Compound & Space group & Case & Functional & Remark & Result \\
\hline
clean Y$_2$O$_3$(111) slab with the bixbyite structure & - & reaction YCl3(NH3)* + NH3(g) → YCl3(NH3)2* at a top Y atom (originally bonded to 5 O), 1.94 nm^2 surface supercell & r2SCAN+rVV10 & not checked against measurements; a state may be metastable & reaction energy of the ligand's uptake -0.45 eV \\
reaction Ni(acac)2* → Ni(acac)* + acac* on Al/Ni-terminated NiAl(110) precovered with 21.9 Ni per nm² & - & 1.64 nm² cell, acac: acetylacetonate & optB88-vdW//rev-vdW-DF2 & the same calculation in rev-vdW-DF2 missed its lab check on clean surfaces' barriers; the program warned about an electronic state; only an estimate, as no saddle converged & activation barrier from the adsorbed reactant 0.85 eV \\
TiSi2 & Cmcm & In migration by the vacancy mechanism, on Si's site, paired with a vacancy of Si, axes a < c < b & PBEsol on r2SCAN geometries & the same calculation in r2SCAN missed its lab check & activation energy of diffusion at a fixed vacancy concentration 0.51 eV \\
aqueous oxidation of the Si-Ge bond of Si(OH)2-Ge on an edge of a ten-atom cage cut from silicon and capped with H, as on a (100) face, with Si elsewhere (a cluster model of SiGe) by HO2⁻ & - & 3 additional explicit water molecules, 1 M etchant, stepwise oxidation & r2SCAN-D4/SMD//B3LYP-D4 & this method missed its lab check & Gibbs energy of the reactant complex relative to the separated reactants (25 °C) -29.3 kJ/mol; Gibbs energy of the first transition state relative to the separated reactants (Si-O forms, 25 °C) 13.2 kJ/mol; Gibbs energy of the intermediate relative to the separated reactants (adduct, 25 °C) -22.9 kJ/mol; Gibbs energy of the second transition state relative to the separated reactants (Ge-O forms, Si-Ge breaks, O-O breaks and H transfer, 25 °C) -27.8 kJ/mol; Gibbs energy of the product complex relative to the separated reactants (25 °C) -455.3 kJ/mol \\
amorphous InGaZnO4 with 6.9 OH per nm² & - & band of the O-H stretch of OH bonded to two Zn (one mode per cell) at the reacting site before the step O-H* + O-ZnEt* → (O)2Zn* + C2H6 (earlier: ZnEt2 binds at O-H and loses Et as C2H6), 1.2 nm² cell & rev-vdW-DF2 & such values missed their lab check in r2SCAN+rVV10; one small patch, and a learned potential made the glass & harmonic wavenumber 3517 cm-1 \\
Au/Ag(110) (single adatom) & - & - & transition-state theory on RPBE with r2SCAN+rVV10's prefactor & the same calculation in r2SCAN+rVV10 missed its lab check on barriers; the prefactor is assumed, and may be tenfold off & rate per path of exchange with a surface atom (25 °C) 1.2e+08 s⁻¹; rate per path of exchange with a surface atom (100 °C) 7.7e+08 s⁻¹; rate per path of exchange with a surface atom (250 °C) 6.7e+09 s⁻¹; rate per path of exchange with a surface atom (400 °C) 2.2e+10 s⁻¹ \\
short-circuited WN(0001)/Pca2_1-ZrO$_2$(001)/WN(0001) heterostructure with each electrode terminated by its W plane & - & monodomain ferroelectric 8 cation layers thick, NiAs-phase WN strained to be commensurate with it, sharp interfaces, zero of polarization at cubic fluorite & TASK on r2SCAN+rVV10 geometries & the same calculation in r2SCAN+rVV10 missed its lab check; the electrode is strained by up to 6.8%; includes any change in the interface's bonding & change in the electron barrier on polarization switching (pointing away from the electrode minus toward it) -0.22 eV \\
Ti$_5$Si$_3$ (titanium silicide) & #193 & He hopping between interstitial positions, parallel to [001], where diffusion is fastest & PBEsol + harmonic transition-state theory on rescaled r2SCAN geometries and vibrations & not checked against measurements & log10 of the diffusivity in m²/s (100 °C) -10.4; log10 of the diffusivity in m²/s (400 °C) -7.8; log10 of the diffusivity in m²/s (800 °C) -6.6; activation energy of diffusion (Arrhenius slope at 400 °C) 0.43 eV; log10 of the diffusion prefactor D0 in m²/s (400 °C) -4.6 \\